Calculated properties

With r²SCAN, we obtain for orthorhombic ThSn₂ (Cmcm, #63) an elastic constant (C44) of 50.6 GPa, an elastic constant (C55) of 73.6 GPa and an elastic constant (C66) of 48.3 GPa. Calculations on monoclinic La₃Au₇Ge₄ (C2/m, #12) with HSE06 yield a calculated band gap of 0.0 eV.